Calculated properties

According to hybrid DFT (HSE06), As3N5 [C2/c] (at 5 GPa) has a theoretical E_gap of 3.8 eV.